r²SCAN+rVV10 gives a free-standing (011) slab of polar orthorhombic (Pca21) Hf₀.₅Zr₀.₅O₂ with 8 cation layers (polar axis c, Hf and Zr in alternate planes, with 1 × (O replaced by NH) on each face per 37 Å² cell, faces named by its polarization as cut) (remark: not checked against measurements; the film left that phase as it relaxed, and what it became depends on the search; rough, as the bare film leaves this phase) a total-energy change per substitution of NH for O on the bare film, with uptake of NH₃ and release of H₂O (negative when energetically favoured) of 1.196 eV.
harmonic transition-state theory on r²SCAN+rVV10//rev-vdW-DF2 gives adsorbed MoOCl₄ + adsorbed Si → adsorbed MoOCl₃ + adsorbed SiCl on Si-terminated Mo₅Si₃(110) (remark: the same calculation in rev-vdW-DF2 missed its lab check on barriers) a common logarithm of the rate constant of the forward reaction in s⁻¹ per site, at 200 °C and unit coverages of 1.9, a common logarithm of the rate constant of the forward reaction in s⁻¹ per site, at 300 °C and unit coverages of 4.0 and a common logarithm of the rate constant of the forward reaction in s⁻¹ per site, at 400 °C and unit coverages of 5.4.
DFT (r2SCAN) gives V_O near the a-SiO₂/a-InGaZnO₄ interface, model 2 (4.4 Å into the amorphous SiO2 from interface 1, at a site bonded to 2 Si) (remark: one site in one model; a nearby site is lower; a lower state of another sort isn't counted; not converged with the cell's size; the same calculation in HSE06 missed its lab check) a U_eff = E(q+1) + E(q−1) − 2E(q) at q = +1 of -0.83 eV.
ωB97X-D3(BJ) gives gaseous NiHCl⁻ (doublet, anion of: chlorohydridonickel) a Ni–H interatomic distance of 1.535 Å, a Ni–Cl interatomic distance of 2.200 Å and a ∠Cl–Ni–H of 180 °.
r²SCAN-D4/SMD//B3LYP-D4 gives Si–H bond cleavage in SiF₃-H by H2O in aqueous solution (3 further explicit waters, in pure water, associative path) (remark: this method missed its lab check) an effective activation Gibbs energy at 25 °C (maximum rise above the lowest preceding minimum, reactants included) of 40.9 kJ mol⁻¹ and a log10(k_Eyring/s⁻¹) per bond at 25 °C in pure water of 5.6.
CCSD(T)//ωB97X-D3(BJ) predicts that the dissociative attachment process e + InOI → I⁻ + InO in the gas phase (remark: not checked against measurements) has a thermochemical threshold Eth(0 K) of -0.68 eV.
transition-state theory on rev-vdW-DF2//r²SCAN+rVV10 predicts that the reaction N-H* + HfCp(NMe2)3 → N-Hf(C5H5)(NMe2)2* + HNMe2 (HfCp(NMe2)3 = (cyclopentadienyl)tris(dimethylamido)hafnium) at a full inhibitor layer of methanesulfonic acid (bound by MeSO3H + NH2* → CH3SO3* + NH3; 3.4 per nm²) on amorphous Si₃N₄ with 4.3 NH₂ and 4.3 NH per 100 Å² of surface (1.16 nm² cell, gas at 10 Pa) (remark: not checked against measurements; a spectator ligand has slipped on or left its metal; from a constrained structure, not a true saddle; its edge-sharing tetrahedra may be unusually reactive; one patch of a glass that a learned potential made; the slab has a lower form; with estimated vibrations) has a log10 of the net rate per site in s⁻¹ at 150 °C, ignoring competing reactions of -29.9, a log10 of the net rate per site in s⁻¹ at 250 °C, ignoring competing reactions of -25.0 and a log10 of the net rate per site in s⁻¹ at 350 °C, ignoring competing reactions of -21.6.
r²SCAN+rVV10 predicts that Pca2₁ ZrO₂ with 6.25% Zn on cation sites, compensated by vacancies on 3.12% of O sites (stress-free, one quasi-random Zr30Zn2O62 cell) has a cell volume normalized per cation site of 33.85 Å3 and an average anion off-centering along the polar direction, relative to the fluorite sites of 0.239 Å.
PBEsol on r²SCAN geometries gives the model's only Hf atom bonded to six O and one W in the monoclinic HfO2(010) in a stack of monoclinic HfO2(010) between W(110) electrodes (remark: atoms' shifts narrowly missed their lab check; one small model of the interface; the shift's zero is unsure by a few tenths of an eV; the frozen core made Hf's shifts 21% too large in test molecules) an initial-state Hf 4f binding-energy shift (relative to the mean line 3 to 5.5 Å from the metal in the monoclinic HfO2(010)) of -0.13 eV.
ωB97M-V/SMD//B3LYP-D4 gives the second transition state for hydrolysis of the Si–O bond in the SiO₂ cluster model Si(OH)₃-OSi(OH)₃ in water (2 further explicit waters, in pure water, associative path; at this point: H transfer) a Wiberg bond index (WBI) for the Si-O bond to the departing group of 0.55, a partial charge on the central Si from IAO population analysis of 1.89 e and a leaving O atom charge (IAO) of -1.04 e.
transition-state theory on rev-vdW-DF2//r²SCAN+rVV10 gives the reaction Hf(OtBu)4 → Hf(OtBu)3* + OtBu* (Hf(OtBu)4 = tetrakis(tert-butoxo)hafnium) at a full inhibitor layer of acetylacetone (enol) (bound by Hacac → C5H7O2* + ½ H2; 2.5 per nm²) on bare Ru(0001) slab (1.57 nm² cell, gas at 10 Pa) (remark: not checked against measurements; an unconfirmed saddle; the inhibitors move aside, over an unknown barrier; the product can fall back, so it assumes a further step that takes 1 s; with estimated vibrations) a log10 of the net rate per site in s⁻¹ at 150 °C, ignoring competing reactions of -24.2, a log10 of the net rate per site in s⁻¹ at 250 °C, ignoring competing reactions of -20.6 and a log10 of the net rate per site in s⁻¹ at 350 °C, ignoring competing reactions of -19.2.
transition-state theory on rev-vdW-DF2//r²SCAN+rVV10 predicts that H2 adsorbed on amorphous WO3 with 4.1 OH per nm² (a model of tungsten's native oxide), carrying the product of Mo(CO)6 → Mo(CO)5* + CO (1.46 nm² cell) (remark: not checked against measurements; one patch of a glass that a learned potential made; the precursor's own reaction is doubtful) has an Arrhenius Ea for molecular desorption at 250 °C of 0.02 eV, a log10 of the molecular desorption rate constant in s⁻¹ at 150 °C of 12.6, a log10 of the molecular desorption rate constant in s⁻¹ at 250 °C of 12.6, a log10 of the molecular desorption rate constant in s⁻¹ at 350 °C of 12.6 and a log10 of the molecular desorption rate constant in s⁻¹ at 450 °C of 12.6.